Within r2SCAN, oxygen vacancy occupied by one hydrogen atom in low-density amorphous InGaZnO4 (ρ = 4.75 g/cm³) (avg. over sites) (remark: a learned potential made the glass; not checked against measurements) is found to have a reaction energy per H for filling the vacancy from H2 gas (negative = favorable), charge state 0 when empty and +1 when filled, Fermi level at the CBM of -0.25 eV and a reaction energy per H for filling the vacancy from H2 gas (negative = favorable), charge state +2 when empty and +1 when filled, Fermi level at the CBM of -0.78 eV.